Computed values

compound; system; theory; result
TS2 for aqueous Ge–Si hydrolysis of GeH(GeH3)(SiH3)-SiH3 (SiGe cluster model) by H2O; "3 further explicit waters, in pure water, direct path with no adduct; at this point: 2 H transfers"; ωB97M-V/SMD//B3LYP-D4; "IAO net charge q(Ge) of the central atom 0.49 e; IAO charge on the leaving Si -0.26 e"
second activated complex formed as H3PO4 splits the germanium–silicon bond of Ge(SiH3)(OH)2-SiH3 (a cluster mimicking SiGe) in aqueous solution; "3 further explicit waters, etchant at 1 mol/L, direct path with no adduct; at this point: 2 H transfers"; ωB97M-V/SMD//B3LYP-D4; "IAO net charge q(Ge) of the central atom 1.32 e; IAO charge on the leaving Si -0.07 e"
the second intermediate in the aqueous cleavage of the Ge-H bond of Ge(GeH3)2F-H (a cluster model of germanium) by OH⁻; "3 further explicit waters, etchant at 1 mol/L, associative path; at this point: with the bond broken and a new group on the center"; ωB97M-V/SMD//B3LYP-D4; "IAO net charge q(Ge) of the central atom 0.94 e; IAO charge on the leaving H -0.54 e; Wiberg bond index (WBI) for the new Ge-O bond 0.81"
fourth transition state in the aqueous oxidation of the Ge-Sn bond of GeF3-SnH3 (a cluster model of GeSn) by H2O2; "3 further explicit waters, etchant at 1 mol/L, multistep oxidation; at this point: Sn-O forms and Sn-O breaks"; ωB97M-V/SMD//B3LYP-D4; "IAO net charge q(Ge) of the central atom 1.00 e; IAO charge on the leaving Sn 1.08 e"
intermediate minimum on the reaction profile for Ge–Si scission by H2F3⁻ in the water-solvated SiGe model cluster Ge(SiH3)(OH)2-SiH3; "3 further explicit waters, etchant at 1 mol/L, direct path with no adduct; at this point: with the bond broken and a new group on the center"; ωB97M-V/SMD//B3LYP-D4; "IAO net charge q(Ge) of the central atom 1.37 e; IAO charge on the leaving Si -0.27 e; Wiberg bond index (WBI) for the new Ge-F bond 0.60"
third transition state in the aqueous cleavage of the Ge-Ge bond of Ge(GeH3)(OH)2-GeH3 (a cluster model of germanium) by OH⁻ with N(CH3)4⁺; "3 further explicit waters, etchant at 1 mol/L, its parts already together, associative path; at this point: H transfer"; ωB97M-V/SMD//B3LYP-D4; "IAO net charge q(Ge) of the central atom 1.31 e; IAO charge on the leaving Ge -0.07 e"
intermediate in the aqueous cleavage of the Ge-Si bond of GeH(GeH3)2-SiH3 (a cluster model of SiGe) by water; "3 further explicit waters, in pure water, direct path with no adduct; at this point: with the bond broken and a new group on the center"; ωB97M-V/SMD//B3LYP-D4; "IAO net charge q(Ge) of the central atom 0.53 e; IAO charge on the leaving Si -0.28 e; Wiberg bond index (WBI) for the new Ge-O bond 0.59"
the intermediate in the aqueous cleavage of the Ge-Sn bond of GeH3-SnH3 (a cluster model of GeSn) by OH⁻; "3 further explicit waters, etchant at 1 mol/L, direct path with no adduct; at this point: with the bond broken and a new group on the center"; ωB97M-V/SMD//B3LYP-D4; "IAO net charge q(Ge) of the central atom 0.82 e; IAO charge on the leaving Sn -0.21 e; Wiberg bond index (WBI) for the new Ge-O bond 0.74"
the second intermediate in the aqueous cleavage of the Ge-Ge bond of GeH(GeH3)F-GeH3 (a cluster model of germanium) by OH⁻; "3 further explicit waters, etchant at 1 mol/L, associative path; at this point: with the bond broken and a new group on the center"; ωB97M-V/SMD//B3LYP-D4; "IAO net charge q(Ge) of the central atom 1.07 e; IAO charge on the leaving Ge -0.38 e; Wiberg bond index (WBI) for the new Ge-O bond 0.80"
GeH2(SiH3)-SiH3 cluster model of SiGe at the second transition state of NH3-mediated Ge–Si bond hydrolysis in water; "3 further explicit waters, etchant at 1 mol/L, direct path with no adduct; at this point: H transfer"; ωB97M-V/SMD//B3LYP-D4; "IAO net charge q(Ge) of the central atom 0.63 e; IAO charge on the leaving Si 0.03 e"
second intermediate in the aqueous cleavage of the Ge-Si bond of Ge(SiH3)(OH)2-SiH3 (a cluster model of SiGe) by F⁻ with NH4⁺; "3 further explicit waters, etchant at 1 mol/L, its parts already together, associative path; at this point: with the bond broken and a new group on the center"; ωB97M-V/SMD//B3LYP-D4; "IAO net charge q(Ge) of the central atom 1.36 e; IAO charge on the leaving Si -0.27 e; Wiberg bond index (WBI) for the new Ge-F bond 0.59"
second intermediate in the aqueous cleavage of the Ge-Si bond of GeH2(OH)-SiH3 (a cluster model of SiGe) by F⁻; "3 further explicit waters, etchant at 1 mol/L, associative path; at this point: with the bond broken and a new group on the center"; ωB97M-V/SMD//B3LYP-D4; "IAO net charge q(Ge) of the central atom 1.23 e; IAO charge on the leaving Si -0.26 e; Wiberg bond index (WBI) for the new Ge-F bond 0.56"
the second intermediate in the aqueous oxidation of the Ge-Si bond of Ge(SiH3)2(OH)-SiH3 (a cluster model of SiGe) by HO2⁻; "3 further explicit waters, etchant at 1 mol/L, multistep oxidation; at this point: with the bond broken and nothing in its place"; ωB97M-V/SMD//B3LYP-D4; "IAO net charge q(Ge) of the central atom -0.08 e; IAO charge on the leaving Si 1.01 e"
second intermediate in the aqueous cleavage of the Ge-H bond of GeH(GeH3)F-H (a cluster model of germanium) by OH⁻; "3 further explicit waters, etchant at 1 mol/L, associative path; at this point: with the bond broken and a new group on the center"; ωB97M-V/SMD//B3LYP-D4; "IAO net charge q(Ge) of the central atom 1.07 e; IAO charge on the leaving H -0.57 e; Wiberg bond index (WBI) for the new Ge-O bond 0.84"
the third transition state in the aqueous oxidation of the Ge-Si bond of Ge(SiH3)(OH)2-SiH3 (a cluster model of SiGe) by HO2⁻; "no further explicit waters, etchant at 1 mol/L, multistep oxidation; at this point: Ge-O forms and O-O breaks"; ωB97M-V/SMD//B3LYP-D4; "IAO net charge q(Ge) of the central atom 0.39 e; IAO charge on the leaving Si 1.03 e; Wiberg bond index (WBI) for the incipient Ge–O bond 0.12"
second intermediate in the aqueous oxidation of the Ge-Si bond of GeH(GeH3)2-SiH3 (a cluster model of SiGe) by HO2⁻; "3 further explicit waters, etchant at 1 mol/L, multistep oxidation; at this point: with the bond broken and nothing in its place"; ωB97M-V/SMD//B3LYP-D4; "IAO net charge q(Ge) of the central atom -0.41 e; IAO charge on the leaving Si 1.00 e"